First-principles data

A neutral Ni vacancy in CoNiB2 (space group Amm2) (24-atom cell) was studied in DFT (PBEsol), where its electronic density of states near the Fermi level (within about 0.4 eV) equals 0.500 states/eV per atom.

Within r²SCAN+D3(BJ), the Al1 Nb1 O4(010) surface (space group Pbcn, #60) (11.3 Å thick) is found to have a VBM depth below vacuum of 7.10 eV.

the Ge2 Pt1 Zr1(100) surface (space group Pmn2<sub>1</sub>, #31) (8.2 Å thick) was studied in r2SCAN meta-GGA (remark: doubtful: it includes the strain energy of another functional's geometry), where its specific surface energy equals 1.28 J/m^2.

Within MACE-MPA-0 (machine-learned potential), Cs3 Cu1 O1 (space group P6<sub>3</sub>/mmc, #194) is found to have an isotropic shear modulus μ (Hill approximation) of 6.37 GPa, a Young's modulus (Voigt–Reuss–Hill average) of 16.12 GPa, a single-crystal elastic constant C11 of 20.43 GPa, a single-crystal elastic constant C12 of 6.99 GPa, a single-crystal elastic constant C13 of 5.45 GPa and a single-crystal elastic constant C33 of 27.12 GPa.

A sheet of GaSe (space group P-6m2) (4 layers) was studied in PBE+D3(BJ), where its mean nearest-neighbor separation equals 2.468 angstrom, its thickness t measured between outermost atomic centres equals 28.64 angstrom and its average interlayer spacing equals 7.939 angstrom.

Within DFT-LDA, a freestanding sheet of Cl1 Zr1 (space group R-3m, #166) (2 monolayers) (remark: doubtful) is found to have an electronic density of states near the Fermi level (within about 0.2 eV) of 0.252 states/eV per atom.

Within r2SCAN meta-GGA, the point defect Al<sub>Cd</sub> in a sheet of Cd1 I2 (+2.25% in-plane biaxial strain, 25% Al doping) is found to have a VBM depth below vacuum of 4.54 eV.

Within r2SCAN meta-GGA, HfI4 (space group P2/c) (remark: doubtful: it includes the strain energy of another functional's geometry) is found to have an E<sub>form</sub> of -1.25 eV per atom. Experimentally, HfI4 (C2/c) has a formation enthalpy of -493.7 kJ/mol (298.15 K).